Calculated properties

| Formula | Space group | System | Theory | Remark | Result |
|---|---|---|---|---|---|
| C7H8Se | P2_1 | - | rVV10 | - | mean radius of the first coordination shell around the selenium site 1.499 Å |
| Li2MnSnSe4 | I-4 | -1.5% biaxial strain in the (110) plane | PET-OMat-S (machine-learned potential) | - | E_strain 1.836 meV/atom; direction-averaged in-plane stress σip (positive for tension) -0.773 GPa |
| TiMoN2 | P-3m1 | - | optB86b-vdW | doubtful | average vF 3.315 10⁵ m/s |
| TaV3Co4Ge4 | Cc | - | MACE-MPA-0 (machine-learned potential) | - | isotropic aggregate VS 2.792 km s⁻¹; Debye temperature from elastic wave velocities 394.3 K |
| ZrMoSi2C4 | P3m1 | - | PBEsol | without LO-TO splitting | highest optical phonon frequency at Γ 792 cm⁻¹ |
| V2Pt2Se5Te3 | P3m1 | spins ferromagnetic | rev-vdW-DF2 | - | magnetization M 0.22 μB per atom |
| ordered PbS0.5Se0.5 | P4/mmm | - | revTPSS | doubtful: it includes the strain energy of another functional's geometry | ΔHf -0.54 eV atom⁻¹ |
| Sr2CoO3Cl | P4/nmm | spins alternating (100) planes | r2SCAN+rVV10 | doubtful: the run may have ended in a false, metastable or unconverged electronic or spin state | magnetization M 0.00 μB per atom |